Relaxed structures from a DFT study of interstitial Au in Zn4SeS3 (P-43m)

They can include metastable forms and reference structures, such as a clean host or a free molecule. Learned potentials proposed many of the starting structures, and made any amorphous part.

A periodic cell (AuS18Se6Zn24, net moment 1 μB), relaxed in DD-RSH-CAM:
49
Lattice="-5.4591 -5.4591 5.4591 -5.4591 5.4591 5.4591 -5.4591 0 -10.9182" pbc="T T T"
Zn -6.914 1.337 -6.899
Zn -9.524 4.047 -6.84
S -7.898 -2.51 -5.693
Se -5.385 0.063 -5.521
S -8.15 2.725 -5.485
Zn -10.505 -3.207 -4.86
Zn -9.461 1.407 -4.11
Zn -6.7 -1.314 -4.047
S -2.713 -0.053 -2.793
S -8.15 -0.01 -2.78
S -10.86 2.712 -2.797
S -11.072 -2.643 -2.676
S -5.343 2.635 -2.74
Zn -9.471 -1.436 -1.485
Zn -12.177 1.341 -1.479
Zn -4.023 -1.395 -1.404
Zn -6.829 1.382 -1.428
Zn -9.564 3.962 -1.354
S -8.136 -2.735 -0.083
Se -10.833 -0.054 -0.022
Se -5.433 0.001 -0.032
S -8.156 2.673 0.001
Zn -9.413 -4.071 1.336
Zn -6.869 -1.373 1.329
Au -13.679 1.275 1.32
Zn -12.177 -1.534 1.369
Zn -1.453 -1.426 1.444
Zn -9.479 1.363 1.399
Zn -4.048 1.383 1.387
Zn -6.818 4.026 1.364
S -5.54 -2.757 2.638
S -2.81 -0.053 2.745
S -8.156 -0.017 2.73
S -10.852 2.718 2.724
S -5.431 2.719 2.712
S -13.401 -0.305 2.943
Zn -6.873 -4.127 4.011
Zn -9.476 -1.433 4.043
Zn -6.855 1.437 4.04
Zn -4.248 -1.453 4.075
Zn -12.205 1.367 4.092
S -8.163 -2.757 5.459
Se -10.834 -0.048 5.475
Se -5.505 0.066 5.488
S -8.195 2.722 5.455
Se -5.515 5.373 5.473
Zn -9.528 1.423 6.846
Zn -6.983 -1.283 6.886
S -8.257 0.073 8.252

A periodic cell (AuS18Se6Zn24, charge -1), relaxed in DD-RSH-CAM:
49
Lattice="-5.4591 -5.4591 5.4591 -5.4591 5.4591 5.4591 -5.4591 0 -10.9182" pbc="T T T"
Se -5.526 -0.028 -10.841
Zn -6.773 -1.268 -9.158
S -8.056 0.532 -8.032
Zn -9.55 4.031 -6.776
Zn -6.697 1.747 -6.689
Zn -9.115 -1.059 -6.536
Se -5.468 0.017 -5.455
Se -10.919 0.035 -5.427
S -8.187 2.838 -5.312
S -8.129 -2.704 -5.196
Zn -12.308 -1.437 -4.055
Zn -9.558 -4.076 -4.009
Zn -9.475 1.41 -4.011
Zn -6.771 -1.353 -3.926
S -5.464 2.71 -2.778
S -10.809 -2.602 -2.727
S -2.837 -0.065 -2.695
S -8.116 0.062 -2.669
S -10.729 2.74 -2.626
Zn -12.638 1.742 -1.659
Zn -6.929 -4.006 -1.403
Zn -9.551 -1.219 -1.36
Zn -4.064 -1.5 -1.338
Zn -6.782 1.423 -1.329
Zn -9.424 4.065 -1.284
S -8.302 -2.7 -0.07
Se -11.097 0.143 -0.114
Se -5.396 -0.014 0.072
S -8.175 2.669 0.081
Zn -6.915 -1.458 1.326
Zn -9.504 -4.078 1.392
Zn -12.269 -1.274 1.444
Zn -9.62 1.344 1.353
Zn -4.056 1.525 1.426
Zn -6.929 4.047 1.476
Au -3.449 -2.309 2.321
S -5.81 -3.08 2.466
S -8.229 -0.053 2.623
S -13.677 0.016 2.776
S -10.911 2.69 2.772
S -5.492 2.768 2.76
Zn -6.846 1.294 3.934
Zn -9.502 -1.444 3.965
Zn -6.953 -4.155 4.108
Se -11.095 -0.196 5.287
S -8.225 2.496 5.293
S -8.196 -2.692 5.42
Zn -9.616 1.019 6.636
S -8.248 -0.121 8.176

A periodic cell (AuS18Se6Zn24, net moment 1 μB), relaxed in DD-RSH-CAM:
49
Lattice="-5.4591 -5.4591 5.4591 -5.4591 5.4591 5.4591 -5.4591 0 -10.9182" pbc="T T T"
Zn -6.886 1.379 -6.921
S -8.269 -2.595 -5.833
Se -5.458 -0.01 -5.536
S -8.184 2.701 -5.518
Zn -9.834 -3.797 -4.396
Zn -6.893 -1.256 -4.108
Zn -9.533 1.424 -4.12
Zn -12.31 4.053 -4.054
Au -7.582 -3.564 -3.46
S -11.033 -2.671 -2.779
S -2.705 -0.015 -2.794
S -8.219 0.078 -2.751
S -10.949 2.683 -2.774
S -5.412 2.66 -2.772
Zn -9.5 -1.433 -1.501
Zn -12.333 1.351 -1.457
Zn -3.961 -1.344 -1.354
Zn -6.861 1.431 -1.428
Zn -9.578 3.895 -1.353
S -8.222 -2.739 -0.017
Se -10.918 -0.033 -0.035
Se -5.472 0.006 -0.048
S -8.183 2.659 0.039
Zn -6.894 -1.386 1.323
Zn -4.084 1.443 1.302
Zn -9.513 -4.111 1.356
Zn -12.282 -1.495 1.362
Zn -9.515 1.343 1.413
Zn -6.858 4.001 1.393
S -5.519 -2.744 2.612
S -2.735 0.064 2.6
S -8.165 -0.03 2.714
S -5.455 2.692 2.715
S -10.737 2.731 2.807
S -13.552 -0.332 2.873
Zn -4.188 -1.267 3.804
Zn -6.86 -4.077 3.976
Zn -9.502 -1.44 3.973
Zn -6.87 1.39 4.04
Zn -4.038 4.023 4.01
Zn -12.233 1.31 4.29
S -8.172 -2.748 5.373
Se -5.466 -0.004 5.416
Se -5.492 5.402 5.371
Se -10.817 -0.113 5.511
S -8.152 2.719 5.467
Zn -6.93 -1.364 6.777
Zn -9.496 1.409 6.843
S -8.214 -0.019 8.151

A periodic cell (AuS18Se6Zn24, charge -2, net moment 1 μB), relaxed in DD-RSH-CAM with forces of up to 0.15 eV/Å left:
49
Lattice="-5.4591 -5.4591 5.4591 -5.4591 5.4591 5.4591 -5.4591 0 -10.9182" pbc="T T T"
Zn -6.751 -1.342 -9.431
Zn -6.87 1.359 -6.812
Zn -9.542 4.087 -6.822
S -8.361 -2.529 -5.799
S -8.209 2.721 -5.481
Se -10.815 -5.386 -5.37
Se -5.519 -0.075 -5.393
Zn -9.52 1.429 -4.051
Zn -6.926 -1.52 -3.962
Zn -4.08 1.337 -4.046
Zn -9.32 -3.929 -3.945
S -11.067 -2.836 -2.836
S -8.161 0.065 -2.763
S -2.629 0.088 -2.685
S -10.983 2.625 -2.683
S -5.164 -2.508 -2.461
Zn -9.291 -1.755 -1.729
Zn -6.906 -4.026 -1.544
Zn -6.89 1.463 -1.415
Zn -12.351 1.299 -1.324
Zn -3.852 -1.2 -1.183
Zn -9.637 3.829 -1.228
Se -10.684 -0.335 -0.276
S -8.169 -2.845 0.034
Se -5.486 0.106 0.049
S -8.189 2.638 0.136
Zn -12.276 -1.385 1.347
Zn -6.945 -1.372 1.32
Au -12.223 1.394 1.332
Zn -9.641 1.346 1.445
Zn -4.079 1.525 1.395
Zn -6.874 4.098 1.393
S -5.534 -2.69 2.621
S -2.74 0.102 2.645
S -10.894 -2.741 2.717
S -8.205 -0.001 2.739
S -5.494 2.782 2.765
S -13.766 -0.364 2.889
Zn -4.218 -1.226 3.835
Zn -9.547 -1.385 4.04
Zn -6.745 -4.013 4.112
Zn -6.924 1.447 4.065
S -8.192 -2.696 5.41
Se -10.947 0.022 5.416
Se -5.509 0.059 5.449
S -8.099 2.777 5.589
Zn -6.895 -1.373 6.839
Zn -9.545 1.411 6.836
S -8.247 -0.015 8.166

A periodic cell (AuS18Se6Zn24, net moment 1 μB), relaxed in HSE06:
49
Lattice="-5.4591 -5.4591 5.4591 -5.4591 5.4591 5.4591 -5.4591 0 -10.9182" pbc="T T T"
Zn -6.937 1.362 -6.678
Zn -8.684 -0.623 -5.865
Se -5.409 -0.018 -5.404
S -8.241 2.822 -5.418
S -8.115 -2.809 -5.271
Zn -9.584 -4.053 -3.978
Zn -12.339 -1.418 -4.027
Zn -9.58 1.462 -4.041
Zn -6.767 -1.413 -3.947
S -11.001 -2.753 -2.668
S -8.218 0.02 -2.741
S -2.749 -0.01 -2.728
S -10.947 2.784 -2.696
Zn -9.581 -1.374 -1.453
Zn -6.882 1.433 -1.451
Zn -6.879 -4.072 -1.402
Zn -4.055 -1.402 -1.395
Zn -12.364 1.447 -1.4
Zn -9.507 4.07 -1.382
S -8.266 -2.732 -0.1
Se -5.493 0.024 -0.07
Se -10.931 0.032 -0.032
S -8.186 2.726 -0.01
Zn -4.121 1.532 1.247
Zn -6.964 -1.388 1.262
Zn -9.493 -4.04 1.396
Zn -12.326 -1.332 1.387
Zn -9.527 1.411 1.369
Zn -6.877 4.074 1.386
S -2.538 0.251 2.415
S -5.73 -2.959 2.48
S -10.937 -2.723 2.67
S -13.671 0 2.745
S -8.18 0.015 2.661
S -5.454 2.749 2.707
Au -4.176 -1.32 2.762
S -10.879 2.687 2.778
Zn -9.539 -1.368 3.949
Zn -6.842 1.388 3.996
Zn -6.929 -4.09 4.121
S -8.206 -2.629 5.373
Se -10.934 -0.049 5.394
S -8.169 2.709 5.402
Se -5.544 0.029 5.514
Zn -6.783 4.028 6.746
Zn -9.516 1.34 6.756
S -8.199 0.036 8.165
Zn -9.51 -1.364 9.475
Se -10.877 0.033 10.873

A periodic cell (AuS18Se6Zn24, net moment 1 μB), relaxed in DD-RSH-CAM:
49
Lattice="-5.4591 -5.4591 5.4591 -5.4591 5.4591 5.4591 -5.4591 0 -10.9182" pbc="T T T"
Zn -6.916 1.383 -6.672
Zn -8.667 -0.607 -5.878
Se -5.404 -0.023 -5.402
S -8.243 2.827 -5.415
S -8.124 -2.801 -5.281
Zn -9.584 -4.052 -3.981
Zn -12.34 -1.418 -4.032
Zn -9.588 1.462 -4.047
Zn -6.761 -1.422 -3.945
S -8.218 0.018 -2.753
S -11.001 -2.75 -2.669
S -2.748 -0.012 -2.723
S -10.948 2.782 -2.694
Zn -9.582 -1.367 -1.458
Zn -6.882 1.429 -1.455
Zn -6.88 -4.074 -1.397
Zn -4.054 -1.403 -1.389
Zn -12.369 1.448 -1.401
Zn -9.504 4.067 -1.384
S -8.273 -2.732 -0.105
Se -5.494 0.023 -0.067
Se -10.933 0.037 -0.037
S -8.183 2.723 -0.011
Zn -6.968 -1.392 1.26
Zn -4.122 1.527 1.256
Zn -9.488 -4.043 1.398
Zn -12.324 -1.326 1.386
Zn -9.526 1.41 1.367
Zn -6.879 4.073 1.389
S -2.537 0.25 2.435
S -5.737 -2.966 2.48
S -10.939 -2.725 2.665
S -13.671 0.004 2.744
S -8.18 0.015 2.661
S -5.457 2.749 2.712
Au -4.187 -1.322 2.757
S -10.875 2.68 2.784
Zn -9.54 -1.37 3.946
Zn -6.845 1.386 4.001
Zn -6.931 -4.09 4.129
S -8.211 -2.629 5.377
Se -10.936 -0.057 5.394
S -8.169 2.708 5.411
Se -5.538 0.014 5.498
Zn -9.523 1.337 6.756
Zn -6.784 4.032 6.753
S -8.197 0.037 8.162
Zn -9.509 -1.363 9.474
Se -10.876 0.032 10.875

A periodic cell (AuS18Se6Zn24, atomic moments summing to 0.6 μB), relaxed in r2SCAN:
49
Lattice="-5.4591 -5.4591 5.4591 -5.4591 5.4591 5.4591 -5.4591 0 -10.9182" pbc="T T T"
Zn -6.964 1.346 -6.671
Zn -8.7 -0.632 -5.872
Se -5.406 -0.016 -5.408
S -8.242 2.828 -5.414
S -8.119 -2.811 -5.269
Zn -9.591 -4.048 -3.976
Zn -12.339 -1.419 -4.028
Zn -6.779 -1.402 -3.955
Zn -9.574 1.457 -4.038
S -11.008 -2.755 -2.661
S -8.219 0.017 -2.731
S -2.751 -0.012 -2.728
S -10.945 2.787 -2.701
Zn -6.875 -4.071 -1.403
Zn -9.579 -1.387 -1.446
Zn -4.062 -1.407 -1.402
Zn -6.89 1.436 -1.449
Zn -12.359 1.452 -1.399
Zn -9.502 4.07 -1.39
S -8.256 -2.734 -0.091
Se -5.495 0.024 -0.075
Se -10.929 0.029 -0.03
S -8.187 2.733 -0.006
Zn -4.119 1.533 1.242
Zn -6.96 -1.388 1.271
Zn -9.495 -4.04 1.399
Zn -12.316 -1.335 1.394
Zn -9.533 1.418 1.366
Zn -6.874 4.072 1.396
S -2.533 0.256 2.398
S -5.723 -2.956 2.487
S -10.932 -2.725 2.679
S -13.668 0.004 2.74
S -8.186 0.019 2.658
S -5.447 2.745 2.706
Au -4.156 -1.326 2.762
S -10.89 2.694 2.77
Zn -9.535 -1.365 3.954
Zn -6.842 1.388 3.991
Zn -6.932 -4.093 4.118
S -8.202 -2.631 5.369
Se -10.932 -0.047 5.4
S -8.168 2.709 5.394
Se -5.549 0.038 5.521
Zn -6.783 4.025 6.741
Zn -9.507 1.345 6.758
S -8.196 0.039 8.168
Zn -9.51 -1.36 9.473
Se -10.879 0.033 10.873
